DFT results

compound & symmetry & system & theory & remark & result \\
\hline
(1 1 0)-oriented VAgAl$_2$ surface & P4/mmm, no. 123 & 9.7 Å film & r2SCAN+D3(BJ)-ATM & - & work function 4.4 eV \\
Cs$_2$UO$_4$ (cesium monouranate) & I4/mmm, no. 139 & (1 0 0) face, 4.4 Å film & r2SCAN+D3(BJ)-ATM & - & theoretical band gap 2.1 eV \\
(11$\bar{2}$0)-oriented TiCuAl surface & P$\bar{6}$m2, no. 187 & 6.3 Å film & vdW-DF-C09 & - & DOS near E$_F$ (about ±0.2 eV) 1.026 states/eV per atom \\
Y2Pd3Ga4Al & P-4m2 & neutral Ga vacancy (site 1 of 3), 30-atom cell & BLYP & - & DOS near E$_F$ (about ±0.4 eV) 0.496 states/eV per atom \\
TaFe$_4$Rh & F$\bar{4}$3m, no. 216 & - & GGA-PBEsol & - & total magnetic moment per cell 26.65 μ_B; maximum atom-resolved spin moment 1.693 μ_B \\
RuS (ruthenium monosulfide) & P4/nmm, no. 129 & sheet, 2 layers & vdW-DF2 & - & work function 5.1 eV \\
(1 0 0)-oriented Ti$_2$MoGa$_2$ surface & P4/mbm, no. 127 & 13.5 Å film & HSE & - & theoretical band gap 0.0 eV \\
Ca$_2$ZnGa$_3$Al$_4$ & P$\bar{4}$m2, no. 115 & neutral native Ga interstitial, 30-atom cell, from the pure elements & r2SCAN+D4 & - & E$_f$ 2.3 eV \\
Ti$_4$O$_5$ & I4/m, no. 87 & Br-for-O substitution (4-fold site), 1 in 20 & r2SCAN+D3(BJ) & - & substitutional energy 5.6 eV \\
(1 1 0)-oriented ScPdAuZn surface & F$\bar{4}$3m, no. 216 & 9.0 Å film & r2SCAN+D3(BJ) & doubtful: the k-mesh, or the interpolation on it, may be too coarse & DOS near E$_F$ (about ±0.2 eV) 0.476 states/eV per atom \\
W3CoNiAl3 & P-62c & - & LDA & - & DOS near E$_F$ (about ±0.4 eV) 0.776 states/eV per atom \\
Lu$_4$Pd$_3$PtSi$_4$ & C2, no. 5 & - & GGA-PBEsol & doubtful: it relaxed to a cell whose proportions differ from the given one's by over 8% & formation enthalpy -1.0 eV/atom \\
(1 0 0)-oriented YCoSn surface & Pnma, no. 62 & 14.4 Å film & r²SCAN & - & work function 4.3 eV \\
(0 0 1)-oriented Tl$_2$ZnF$_4$ surface & I4/mmm, no. 139 & 20.7 Å film & GGA-PBEsol & - & theoretical direct band gap 3.579 eV \\
In$_2$Ga$_2$NSb$_3$ & C2, no. 5 & C-for-N substitution, 1 in 4 & GGA-PBEsol & - & DOS near E$_F$ (about ±0.4 eV) 0.298 states/eV per atom \\
Zr2CuAs4 & P-4m2 & neutral As vacancy (site 2 of 3), 28-atom cell, from the pure elements & r2SCAN+rVV10+SOC & doubtful: it includes the strain energy of another functional's geometry & E$_f$ 0.5 eV \\
perovskite YGaO3 & Pnma & P substituting for O (4-fold site), 1 in 24 & HSE & - & lattice parameter a 5.569 angstrom; lattice constant b 7.696 angstrom; c lattice constant 5.321 angstrom; mean dopant-site bond length (CN = 4) 2.440 angstrom; volume change per atom 4.187 % \\
NiSe (nickel(II) selenide) & P6$_3$/m, no. 176 & (0001) face, 5.6 Å film & r2SCAN+rVV10 & - & DOS near E$_F$ (about ±0.2 eV) 1.073 states/eV per atom \\
Sr$_5$InAl$_8$ & R$\bar{3}$m, no. 166 & neutral In antisite on the Sr site (18-fold site), 28-atom cell & r²SCAN & - & DOS near E$_F$ (about ±0.4 eV) 0.414 states/eV per atom \\
TaNb$_2$WSe$_8$ & Imm2, no. 44 & neutral W antisite on the Nb site, 24-atom cell & r2SCAN+D3(BJ) & doubtful: the cell's symmetry or starting geometry may have kept it from a lower structure & DOS near E$_F$ (about ±0.4 eV) 0.489 states/eV per atom \\
La2PtZn3Ga4 & P-4m2 & neutral Ga interstitial, 30-atom cell & optPBE-vdW & - & DOS near E$_F$ (about ±0.4 eV) 0.366 states/eV per atom \\
(10$\bar{1}$0)-oriented hexagonal trisodium phosphide surface & - & 4.3 Å film & r²SCAN & - & avg. NN distance r$_{NN}$ 2.641 angstrom; distance between the top and bottom atomic planes of the slab 2.824 angstrom; smallest interatomic separation 2.569 angstrom \\
Co2Ag3Cu & P3m1 & - & SevenNet-0 (machine-learned potential) & without LO-TO splitting & highest optical phonon frequency at Γ 239 1/cm \\
(1 0 0)-oriented ScAlGe surface & P4/nmm, no. 129 & 3.9 Å film & HSE & doubtful: it includes the strain energy of another functional's geometry & surface energy γ 1.3 J/m2 \\
Y$_2$Ir$_3$Zn & R$\bar{3}$m, no. 166 & Rh-for-Ir substitution, 1 in 12 & TM & doubtful: it includes the strain energy of another functional's geometry & substitutional energy -0.1 eV \\
Cd$_4$Zn$_4$S$_3$Se$_5$ & P3m1, no. 156 & Ag-for-Cd substitution (site 2 of 4), 8.33% Ag & MS-B86bl & - & theoretical maximum gap around the Fermi energy 0.968 eV; theoretical highest occupied to lowest unoccupied eigenvalue gap 0.000 eV \\
HfSHBr & R3m, no. 160 & sheet, 2 layers & r2SCAN+D3(BJ) & doubtful & ionization potential (IP) 6.9 eV \\
(1 0 0)-oriented W$_2$Mo$_8$Cr surface & C2/m, no. 12 & 7.6 Å film & HSE & - & work function 4.3 eV \\
(1 0 0)-oriented Fe$_2$ZnAl surface & I$\bar{4}$m2, no. 119 & 7.2 Å film & HSE & - & net magnetic moment μ 1.4 μB/atom \\
Ni6SnGeSe8 & Imm2 & - & HSE12 & - & theoretical band gap 0.0 eV \\
CdZnIn$_4$O$_8$ & R3m, no. 160 & neutral Cd antisite on the Zn site, 56-atom cell, from the pure elements & LDA & doubtful: it includes the strain energy of another functional's geometry & E$_f$ 0.6 eV \\
(0 1 0)-oriented TiNiSi-type MnNiGe surface & - & 3.6 Å film & HSE & - & DOS near E$_F$ (about ±0.2 eV) 0.346 states/eV per atom; spin polarization near the Fermi level -8.05 %; maximum atom-resolved spin moment 4.254 μ_B \\